## Br2 Ca1 F2 Sr1 [No. 2]
HSE06 results
calculated E_gap: 5.97 eV